Calculated properties

When Ca₄AgPSe₂ (space group Cmmm) is calculated with DFT-r2SCAN, the density ρ is 3.53 g/cm^3, the energy above the convex hull of competing phases is 90 meV/atom and the crystal binding energy relative to isolated atoms is 3.99 eV/atom. We ran r2SCAN+U on NiMnTeO₆ (space group P312) and found that its density ρ is 6.16 g/cm^3 and its electronic density of states at the Fermi level N(EF) is 0.015 per eV per atom. When CdI2-type MgBr₂ is calculated with r2SCAN+rVV10, the density ρ is 3.85 g/cm^3, the energy above the convex hull of competing phases is -929 meV/atom and the crystal binding energy relative to isolated atoms is 3.29 eV/atom. As measured, it has a density of 3.72 g/cm³ (trigonal) and a cohesive energy of 222.9 kcal/mol. When CrTiO₄ (space group P2/c) is calculated with DFT-PBE, the density ρ is 4.54 g/cm^3, the energy above the convex hull of competing phases is 81 meV/atom, the crystal binding energy relative to isolated atoms is 6.05 eV/atom and the electronic density of states at the Fermi level N(EF) is 0.40 per eV per atom. When skutterudite NiAs₃ is calculated with DFT-r2SCAN, the density ρ is 6.50 g/cm^3, the energy above the convex hull of competing phases is 18 meV/atom, the crystal binding energy relative to isolated atoms is 3.51 eV/atom and the electronic density of states at the Fermi level N(EF) is 0.59 per eV per atom. In experiments on it, the density is 6.43 g/cm³ (skutterudite). When Sr₂CmTaO₆ (space group R3) is calculated with DFT-r2SCAN, the density ρ is 7.84 g/cm^3, the energy above the convex hull of competing phases is 15 meV/atom and the crystal binding energy relative to isolated atoms is 6.57 eV/atom. We ran r2SCAN+rVV10 on Cd2AsI2 (space group P21/c) and found that its density ρ is 5.99 g/cm^3 and its crystal binding energy relative to isolated atoms is 2.18 eV/atom. We ran DFT (LDA) on NbTeSe (space group P6₃mc) and found that its density ρ is 7.39 g/cm^3 and its electronic density of states at the Fermi level N(EF) is 0.95 per eV per atom. We ran DFT-r2SCAN on Nb2ReIr (space group Fm-3m) and found that its density ρ is 14.45 g/cm^3, its crystal binding energy relative to isolated atoms is 7.16 eV/atom and its electronic density of states at the Fermi level N(EF) is 1.09 per eV per atom. When Sr3NbN3 (space group Cmcm) is calculated with DFT-r2SCAN, the density ρ is 4.69 g/cm^3, the energy above the convex hull of competing phases is 45 meV/atom and the crystal binding energy relative to isolated atoms is 4.80 eV/atom. When B1 RbCl is calculated with r2SCAN+rVV10, the density ρ is 2.86 g/cm^3 and the crystal binding energy relative to isolated atoms is 3.35 eV/atom. In the lab, it shows a density of 2.8 g/cm³ (halite type) and a cohesive energy of 3.3 eV per atom. When NbPb₇S₂ (space group P-6m2) is calculated with r2SCAN+rVV10, the density ρ is 9.94 g/cm^3, the energy above the convex hull of competing phases is 21 meV/atom, the crystal binding energy relative to isolated atoms is 3.87 eV/atom and the electronic density of states at the Fermi level N(EF) is 0.40 per eV per atom. We ran DFT-r2SCAN on Ba₂LaNbO₆ (space group C2/m) and found that its density ρ is 6.18 g/cm^3 and its crystal binding energy relative to isolated atoms is 6.44 eV/atom. We ran DFT-r2SCAN on SrRu₂O₆ (space group P-31m) and found that its density ρ is 5.17 g/cm^3, its energy above the convex hull of competing phases is -58 meV/atom and its crystal binding energy relative to isolated atoms is 5.16 eV/atom. We ran DFT-r2SCAN on L21 HfMnRh₂ (spin polarization neglected) and found that its density ρ is 12.26 g/cm^3, its crystal binding energy relative to isolated atoms is 5.15 eV/atom and its electronic density of states at the Fermi level N(EF) is 2.987 per eV per atom. When ScS (space group P6₃/mmc) is calculated with DFT-r2SCAN, the density ρ is 3.55 g/cm^3, the crystal binding energy relative to isolated atoms is 5.55 eV/atom and the electronic density of states at the Fermi level N(EF) is 0.536 per eV per atom. Experimentally, ScS (Fm-3m) has a density of 3.59 g/cm³ (pycnometry). We ran DFT-r2SCAN on Li2RhGa (space group Fm-3m) and found that its density ρ is 6.20 g/cm^3, its energy above the convex hull of competing phases is 212 meV/atom, its crystal binding energy relative to isolated atoms is 3.14 eV/atom and its electronic density of states at the Fermi level N(EF) is 0.34 per eV per atom. We ran r2SCAN+U+rVV10 on MgGe(OH)₆ (space group P1) and found that its density ρ is 3.30 g/cm^3. When Mg₄TlPb (space group P4/mmm) is calculated with DFT-r2SCAN, the density ρ is 5.37 g/cm^3, the crystal binding energy relative to isolated atoms is 2.06 eV/atom and the electronic density of states at the Fermi level N(EF) is 0.297 per eV per atom. When K₄MnMo₃O₁₂ (space group P1) is calculated with r2SCAN+U, the density ρ is 3.24 g/cm^3 and the energy above the convex hull of competing phases is 29 meV/atom. When Nb₂W₁₃Pd₃In₂ (space group P4/mmm) (spin polarization neglected) is calculated with DFT-r2SCAN, the density ρ is 15.81 g/cm^3, the crystal binding energy relative to isolated atoms is 6.80 eV/atom and the electronic density of states at the Fermi level N(EF) is 0.465 per eV per atom. When CsAgTe (space group P4/nmm) is calculated with DFT-r2SCAN, the density ρ is 5.66 g/cm^3, the energy above the convex hull of competing phases is 49 meV/atom and the crystal binding energy relative to isolated atoms is 2.68 eV/atom. We ran DFT-PBEsol on CaPt(CN)2 (space group C2/m) and found that its density ρ is 4.73 g/cm^3. We ran DFT-r2SCAN on monoclinic Rb₂MoO₄ and found that its density ρ is 3.88 g/cm^3, its energy above the convex hull of competing phases is -152 meV/atom and its crystal binding energy relative to isolated atoms is 4.92 eV/atom. As measured, Rb2MoO4 (C2/m) has a density of 3.85 g/cm³. We ran DFT-r2SCAN on AuCu3-type LaTl₃ and found that its density ρ is 10.86 g/cm^3, its energy above the convex hull of competing phases is -66 meV/atom, its crystal binding energy relative to isolated atoms is 2.97 eV/atom and its electronic density of states at the Fermi level N(EF) is 0.54 per eV per atom. When Co₂HTeO₆ (space group P2₁) is calculated with DFT-r2SCAN, the density ρ is 5.81 g/cm^3, the energy above the convex hull of competing phases is 74 meV/atom and the crystal binding energy relative to isolated atoms is 4.23 eV/atom. When DyPd₂Si (space group Pnma) is calculated with DFT-r2SCAN, the density ρ is 9.61 g/cm^3, the energy above the convex hull of competing phases is -8 meV/atom and the electronic density of states at the Fermi level N(EF) is 0.34 per eV per atom. When ZrFe₄P₂H (space group P-4n2) is calculated with DFT-r2SCAN, the density ρ is 6.83 g/cm^3, the crystal binding energy relative to isolated atoms is 4.68 eV/atom and the electronic density of states at the Fermi level N(EF) is 0.453 per eV per atom. We ran DFT-r2SCAN on ordered ScGa₀.₅Al₀.₅ (space group Amm2) and found that its density ρ is 3.92 g/cm^3, its energy above the convex hull of competing phases is 51 meV/atom, its crystal binding energy relative to isolated atoms is 4.17 eV/atom and its electronic density of states at the Fermi level N(EF) is 0.62 per eV per atom. When ordered Mg₀.₅Zn₀.₅Te (space group I-42d) is calculated with r2SCAN+rVV10, the density ρ is 4.66 g/cm^3, the energy above the convex hull of competing phases is 16 meV/atom and the crystal binding energy relative to isolated atoms is 2.89 eV/atom. When LaTeBr (space group P2₁/c) is calculated with DFT-PBE, the density ρ is 5.11 g/cm^3, the energy above the convex hull of competing phases is 31 meV/atom and the crystal binding energy relative to isolated atoms is 4.44 eV/atom. We ran DFT-PBE on Rb₂LiGaF₆ (space group R-3m) and found that its density ρ is 4.02 g/cm^3, its energy above the convex hull of competing phases is -26 meV/atom and its crystal binding energy relative to isolated atoms is 4.09 eV/atom.